Computed values

Formula, Symmetry, Case, Method, Remark, Result
Ru5Sn7, I4mm, "point defect Bi_Sn (site 3 of 3), Bi doping level: 14.3%", DFT (PBEsol), "doubtful: the average over energy may be far from the value at the Fermi level itself, and can even change the other way", density of states within about 0.4 eV of the Fermi level 0.707 states/eV per atom
MoCu3Se4, P-43m, -, vdW-DF3-opt1, -, density of states within about 0.4 eV of the Fermi level 0.780 states/eV per atom
TiTaNb2C3, R3m, "neutral point defect Ta_Ti, supercell of 28 atoms", AM05, -, density of states within about 0.4 eV of the Fermi level 0.469 states/eV per atom
Cu3Au-type Pt3Sn, -, "point defect Pb_Sn, on 1 of 8 sublattice sites", SG4, -, density of states within about 0.4 eV of the Fermi level 0.354 states/eV per atom
ZrCuAl, P-6m2, "neutral point defect V_Zr (site 2 of 2), supercell of 36 atoms", DFT (PBEsol), -, density of states within about 0.4 eV of the Fermi level 0.701 states/eV per atom
ZrNiGe2, P4/nmm, -, r2SCAN meta-GGA, -, density of states within about 0.4 eV of the Fermi level 0.624 states/eV per atom
L12 NbRu3, Pm-3m, "point defect Zr_Nb, Zr doping level: 11.1%", HSE06 hybrid DFT, -, density of states within about 0.4 eV of the Fermi level 0.867 states/eV per atom
Au6CuAl2, Fmmm, "Ge substituting for Al, 1 in 6", r2SCAN meta-GGA, -, density of states within about 0.4 eV of the Fermi level 0.287 states/eV per atom
FeCo3Ga2, P-3m1, "point defect Mn_Fe, Mn doping level: 16.7%", HISS, "doubtful: the run may have ended in a false, metastable or unconverged electronic or spin state", density of states within about 0.4 eV of the Fermi level 0.234 states/eV per atom; spin polarisation near the Fermi level -26.62 %; net spin moment of the cell 43.76 μB
La4NP2Bi, Cmcm, -, r2SCAN+SOC, -, density of states within about 0.4 eV of the Fermi level 0.199 states/eV per atom
V2CSi, P63/mmc, -, LAK, -, density of states within about 0.4 eV of the Fermi level 0.484 states/eV per atom
TiCu2Al, P63/mmc, "neutral point defect Ti_Al, supercell of 32 atoms", r2SCAN meta-GGA, -, density of states within about 0.4 eV of the Fermi level 0.529 states/eV per atom
SrPt5Sb, P-1, "neutral point defect Sb_Pt (site 2 of 5), supercell of 42 atoms", r2SCAN+SOC, -, density of states within about 0.4 eV of the Fermi level 0.577 states/eV per atom
Rh2Ag2Cu10TaAl, Fmm2, -, DFT (PBEsol), -, density of states within about 0.4 eV of the Fermi level 0.615 states/eV per atom
Ta2CrC3, P-3m1, -, HSE06 hybrid DFT, -, density of states within about 0.4 eV of the Fermi level 0.182 states/eV per atom; spin polarisation near the Fermi level -2.59 %; largest spin moment on one atom 2.533 μB
LaYCo2, C2, "point defect Ir_Co (site 1 of 2), on 1 of 14 sublattice sites", DFT-LDA, -, density of states within about 0.4 eV of the Fermi level 1.228 states/eV per atom
Si4CGe3, P3m1, "point defect B_C, on 1 of 4 sublattice sites", HSE06 hybrid DFT, -, density of states within about 0.4 eV of the Fermi level 0.079 states/eV per atom
Ru2Rh3CoAl6, I4/mmm, "neutral point defect Ru_Rh (site 2 of 2), supercell of 24 atoms", r2SCAN meta-GGA, -, density of states within about 0.4 eV of the Fermi level 0.304 states/eV per atom
Nb3Au2, I4/mmm, "point defect Si_Nb (next to 5 Au and 9 Nb), Si doping level: 16.7%", vdW-DF-cx, -, density of states within about 0.4 eV of the Fermi level 0.738 states/eV per atom
Y3Pt8Cu, P1, -, r2SCAN meta-GGA, -, density of states within about 0.4 eV of the Fermi level 0.542 states/eV per atom
MgPt2Ga, I4/mmm, "neutral point defect V_Mg, supercell of 32 atoms", HSE06 hybrid DFT, -, density of states within about 0.4 eV of the Fermi level 0.180 states/eV per atom
Zr2Ti2NbN5, R3m, "neutral Zr-on-Nb antisite, 40-atom cell", r2SCAN meta-GGA, "doubtful: the cells may differ in a second way, such as a distortion that only some of them made, so their differences needn't come from the stated change", density of states within about 0.4 eV of the Fermi level 0.366 states/eV per atom
TaW5Mo, Fmm2, -, HSEsol, -, density of states within about 0.4 eV of the Fermi level 0.332 states/eV per atom
La3Ru2Sn7, P2/m, -, HISS, -, density of states within about 0.4 eV of the Fermi level 0.463 states/eV per atom